Simulation summary

alpha-Al2O3, substitutional nitrogen impurity at the oxygen site adjacent to a substitutional zirconium impurity at the aluminum site, charge +1, spin 1/2, about C1 symmetry, nucleus: O with 4 Al at 1.87 to 2.00 Å, 2.73 Å from the atom with the most spin by PBEsol on HSE06 geometries -> ¹⁷O A_iso -3.38 MHz, anisotropic ¹⁷O hyperfine coupling constant b (A∥ = a + 2b) -4.77 MHz, ¹⁷O quadrupole coupling constant 2.01 MHz, net spin within the atom's Voronoi cell 0.028 electrons
monoclinic HfO2, substitutional rhodium impurity at the hafnium site, charge -2, spin 1/2, about C1 symmetry, nucleus: O with 2 Hf at 2.00 to 2.09 Å and 1 Rh at 2.12 Å, 2.12 Å from the atom with the most spin by DD-PBE0 on HSE06 geometries -> ¹⁷O A_iso -19.6 MHz, anisotropic ¹⁷O hyperfine coupling constant b (A∥ = a + 2b) -2.29 MHz, ¹⁷O quadrupole coupling constant -3.14 MHz, net spin within the atom's Voronoi cell 0.014 electrons
hexagonal La2O3, substitutional vanadium impurity at the lanthanum site, charge 0, spin 1, about C3v symmetry, nucleus: O with 1 V at 1.97 Å and 3 La at 2.36 Å, 1.97 Å from the atom with the most spin by PBEsol on HSE06 geometries -> ¹⁷O A_iso 1.89 MHz, anisotropic ¹⁷O hyperfine coupling constant b (A∥ = a + 2b) 3.35 MHz, ¹⁷O quadrupole coupling constant -2.68 MHz, net spin within the atom's Voronoi cell 0.066 electrons
HfZrO4 (space group #7), substitutional fluorine impurity at the oxygen site adjacent to a substitutional lanthanum impurity at the hafnium site, polar orthorhombic phase, Hf and Zr in alternate (001) planes, charge +1, spin 1/2, on the O site with 1 Hf and 2 Zr at a mean 2.11 Å, about C1 symmetry, nucleus: O with 1 O at 2.07 Å, 1 Hf at 2.10 Å, 1 Zr at 2.11 Å and 1 La at 2.32 Å, with the most spin by PBEsol on HSE06 geometries (remark: a lower, rearranged state exists) -> ¹⁷O A_iso -39.1 MHz, anisotropic ¹⁷O hyperfine coupling constant b (A∥ = a + 2b) -69.3 MHz, ¹⁷O quadrupole coupling constant -6.71 MHz, net spin within the atom's Voronoi cell 0.433 electrons